Calculated properties

Task: estimate the GGA-PBE result for the (11-20) surface of VSiC2 (space group R3m, #160) (7.7-Å-thick slab).
Answer: mean density of states in a window of roughly ±0.2 eV centred on EF 0.391 states/eV per atom

Q: What does PBE+D3(BJ) give for a sheet of VSn2S3Se3 (space group Cm) (2 layers)?
A: The mean density of states in a window of roughly ±0.2 eV centred on EF is 0.334 states/eV per atom, the spin polarization near the Fermi level is 33.82 % and the largest local spin magnetic moment μ_spin is 0.800 μB.

Task: estimate the r²SCAN result for a (11-20) film of LuLa (about 11 Å thick, with Sc for the outermost La).
Answer: mean density of states in a window of roughly ±0.2 eV centred on EF 1.741 states/eV per atom

Task: estimate the GGA-PBEsol result for alpha-Ti.
Answer: mean density of states in a window of roughly ±0.2 eV centred on EF 1.102 states/eV per atom and average Fermi velocity 2.692 10⁵ m/s

Q: What does optB88-vdW give for the (10-10) surface of HfReSi (space group P-62m) (6.0 Å film)?
A: The mean density of states in a window of roughly ±0.2 eV centred on EF is 0.630 states/eV per atom.

Task: estimate the rev-vdW-DF2 result for the (110) surface of MnNiAl2 (space group P4/mmm, #123) (7.8-Å-thick slab).
Answer: mean density of states in a window of roughly ±0.2 eV centred on EF 0.554 states/eV per atom, spin polarization near the Fermi level -18.57 % and largest local spin magnetic moment μ_spin 2.637 μB

Task: estimate the LDA (VWN) result for the (100) surface of PtBi2 (space group I4/mmm, #139) (8.5-Å-thick slab).
Answer: mean density of states in a window of roughly ±0.2 eV centred on EF 0.494 states/eV per atom

Task: estimate the GGA-PBEsol result for the (001) surface of Pt2Mo-type VNi2 (space group Immm, #71) (11.4-Å-thick slab).
Answer: mean density of states in a window of roughly ±0.2 eV centred on EF 1.254 states/eV per atom

Q: What does r²SCAN give for Hf2TaNbC4 (space group C2/m)?
A: The mean density of states in a window of roughly ±0.2 eV centred on EF is 0.288 states/eV per atom.

Task: estimate the PBE+D3(BJ) result for the (110) surface of gamma-MgAgSb (11.4-Å-thick slab).
Answer: mean density of states in a window of roughly ±0.2 eV centred on EF 0.176 states/eV per atom

Q: What does DFT-LDA give for an atomically thin sheet of 3R-NbSe2 (layer count 1)?
A: The mean density of states in a window of roughly ±0.2 eV centred on EF is 0.908 states/eV per atom.

Q: What does r²SCAN give for the (111) surface of L12 Fe3Pd (space group Pm-3m) (8.6 Å film)?
A: The mean density of states in a window of roughly ±0.2 eV centred on EF is 1.122 states/eV per atom, the spin polarization near the Fermi level is -69.19 % and the largest local spin magnetic moment μ_spin is 3.152 μB.